Computed values

Compound & Space group & Case & Method & Remark & Result \\
\hline
amorphous InGaZnO4 & - & O atom (bonded to 1 In and 2 Zn; 3.42 Å from the defect) at an O vacancy (charge 0; the missing O was bonded to 1 In, 1 Ga and 2 Zn; nearest metals Ga at 1.5 Å, Zn at 1.7 Å, In at 2.3 Å, Zn at 2.6 Å and Zn at 3.3 Å) & DFT (r2SCAN) & such values missed their lab check; a learned potential made the glass & nuclear quadrupole coupling constant C_Q of ¹⁷O 5.75 MHz; electric-field-gradient (EFG) asymmetry η 0.75 \\
tetragonal Ru₂Al₃ & I4/mmm & substitutional Ni on the Ru site (NiRu) & PBEsol + defect scattering theory & not checked against measurements & direction-averaged residual resistivity per atomic percent in the dilute limit 8.71 μΩ cm per at.% \\
SiOCH, modeled as methylated amorphous SiO₂ with 2.8 Si-CH₃ and 1.4 OH per nm² & - & reaction C-H* + RuO4 → C-(RuO4·H)* at a full inhibitor layer of butylphosphonic acid (bound by BuPO3H2 + OH* → PC4H10O3* + H2O; 0.7 per nm²), 1.45 nm² cell & r²SCAN+rVV10 & one patch of a glass that a learned potential made; the slab may have a lower form & H–O distance between the reacting atoms in the transition state 1.17 Å; O–C distance between the reacting atoms in the transition state 2.31 Å; C–H distance between the reacting atoms in the transition state 1.41 Å \\
monoclinic HfZrO₄ & P2₁ & substitutional Ga on the Hf site (GaHf), an ordered alloy & hybrid DFT (HSE06) & this charge state isn't settled & d_min(Ga–O), q = +1 1.86 Å; distance of the Ga atom from the lattice site, charge +1 0.39 Å; d_min(Ga–O), q = -1 1.95 Å; distance of the Ga atom from the lattice site, charge -1 0.21 Å; d_min(Ga–O), q = -3 2.14 Å; distance of the Ga atom from the lattice site, charge -3 0.16 Å \\
bare TiN(100) slab & - & reaction MoOF4 → MoOF3* + F* at a full inhibitor layer of butanethiol (bound by BuSH → C4H9S* + ½ H2; 5.6 per nm²), 1.78 nm² cell & r²SCAN+rVV10 & other bonds change too; the inhibitors move aside, over an unknown barrier; the reference layer relaxed to a lower form & Mo–F distance between the reacting atoms in the transition state 2.32 Å; Mo–Ti distance between the reacting atoms in the transition state 2.52 Å; F–Ti distance between the reacting atoms in the transition state 2.05 Å \\
Al_2 supported on single-layer h-BN & - & lowest heaped or upright form & r²SCAN+rVV10 & - & minimum Al-Al interatomic distance in the cluster 2.48 Å; nearest-neighbor distance to a surface N atom 3.02 Å; cluster net charge from Bader analysis 0.03 e; total Hirshfeld spin moment of the cluster 1.9 Bohr magnetons; cluster adhesion energy referenced to the unrelaxed gas-phase cluster in its supported shape (positive means bound) 0.25 eV \\
wurtzite AlN with B on 8.33% of the cation sites, with the dopants filling adjacent basal planes in turn & - & stress-free, Al44B4N48 cell & r²SCAN+rVV10 & this method missed its lab check & electronic dielectric constant in the basal plane 4.28; out-of-plane optical dielectric constant (parallel to c) 4.43 \\
gaseous Sc(OH)⁻ & - & anion of: hydroxoscandium & ωB97M-V//ωB97X-D3(BJ) & - & ground-state 2S + 1 value 2 \\